Computed values

## t-Se, substitutional manganese atom (MnSe), 11.1% Mn-doped
PBEsol+DMFT results
highest long-lived on-site d-electron moment in the paramagnetic (PM) phase: 3.321 Bohr magnetons
max. instantaneous d moment: 3.551 Bohr magnetons

## monoclinic BaSe$_3$ (No. 7), bismuth on the selenium site (BiSe) (site 3 of 3), 1 out of 24
PET-OMat-S (machine-learned potential) results
substitution energy E$_{sub}$: 0.91 eV

## trigonal YZrIr (No. 157), neutral nitrogen interstitial (N$_{i}$), supercell of 27 atoms
HLE17 results
DOS near E$_F$ (about ±0.4 eV): 0.938 states/eV per atom

## Al7P5As2 (Cm), In substituting for Al (site 6 of 7), 1 in 21
MACE-MPA-0 (machine-learned potential) results
substitution energy E$_{sub}$: 0.91 eV